Simulation summary

crystal  space group  theory  result
MgPd2Zn2  P4/mbm, No. 127  r2SCAN meta-GGA  ⟨q_Bader⟩(Mg) 1.51 e; ⟨q_Bader⟩(Pd) -0.96 e; ⟨q_Bader⟩(Zn) 0.20 e
CsRbAg2I4  I222, No. 23  r2SCAN+rVV10  ⟨q_Bader⟩(Cs) 0.80 e; ⟨q_Bader⟩(Rb) 0.84 e; ⟨q_Bader⟩(Ag) 0.28 e; ⟨q_Bader⟩(I) -0.55 e
YZrIr  P-62m  r2SCAN meta-GGA  ⟨q_Bader⟩(Y) 1.61 e; ⟨q_Bader⟩(Zr) 1.24 e; ⟨q_Bader⟩(Ir) -2.85 e
Sr2CaNbO6  P21/c  r2SCAN meta-GGA  ⟨q_Bader⟩(Sr) 1.63 e; ⟨q_Bader⟩(Ca) 1.57 e; ⟨q_Bader⟩(Nb) 2.86 e; ⟨q_Bader⟩(O) -1.28 e